Calculated properties

[rev-vdW-DF2] parallel bilayer BN on the sliding pathway with initial state Ab Bc and final state Ab Ca, under a normal load of 1 GPa, stacking sequence read from the bottom, uppercase = anion (remark: not checked against measurements; this method probably binds layers somewhat too strongly): sliding energy barrier = 5.46 meV per unit cell, areal sliding energy barrier = 1.002 meV/Å^2
[rev-vdW-DF2] a bilayer of α-In2Se3-type In2S3 (fourfold side up) on α-In2Se3-type In2S3 (fourfold side down) sliding from AbBcA BaCcB to AbBcA CbAaC stacking, at +2% biaxial strain, sites lettered from the bottom, anions in capitals (remark: not checked against measurements; this method probably binds layers somewhat too strongly; a change to the β form may be easier than sliding): sliding energy barrier = 25.99 meV per unit cell, areal sliding energy barrier = 1.906 meV/Å^2
[r2SCAN+rVV10] antiparallel bilayer of GaSe-type AlSe on HfSe2 sliding from AbC AccA to AbC BaaB stacking, anion positions in capital letters, lowest plane first, strained to remove the lattice mismatch (remark: not checked against measurements): activation energy for interlayer sliding from AbC AccA stacking = 18.90 meV per unit cell, sliding barrier per area out of AbC AccA stacking = 1.556 meV/Å^2, sliding barrier out of AbC BaaB stacking = 7.46 meV per unit cell, peak sliding shear stress from AbC AccA stacking = 320 MPa
[DFT-LDA] bilayer of α-In2Se3-type Al2Se3 (fourfold side down) sliding from AbBcA BaAcB to AbBcA CbBaC stacking, bottom-up stacking notation, uppercase anions (remark: not checked against measurements; rough, as the gap is nearly or fully closed; a change to the β form may be easier than sliding): sliding barrier (out of AbBcA BaAcB stacking) = 15.05 meV per unit cell, sliding barrier per area (out of AbBcA BaAcB stacking) = 1.262 meV/Å², sliding barrier (out of AbBcA CbBaC stacking) = 12.28 meV per unit cell